DFT results

Tl$_{2}$VO$_{3}$ (No. 62) | r²SCAN+U | volume: 19.4 Å³ per atom
ilmenite-type ZnSnO3 (R-3) | DFT (r2SCAN) | net moment: 0.00 μB per atom
ZrTe5 (Cmcm) | r²SCAN+D4 | shear modulus: 11 GPa | Young's modulus: 29 GPa [observed: Young's modulus 110 GPa (orthorhombic, single crystal, 298 K, approximate value, flexural mode, vibrating reed)]
Ni$_{2}$Al$_{3}$Ge (No. 62) | DFT (r2SCAN) | ratio of the second-greatest to the greatest of the three principal plasma energies: 0.86 | share of sunlight that a flat surface absorbs: 31 % | transmittance of daylight through a film 10 nm thick: 47 % | plasmonic quality −ε1/ε2 at 800 nm: 3.15 | reflectance at 800 nm: 87 % | contrast of the reflectance between polarisations at 800 nm: 1 points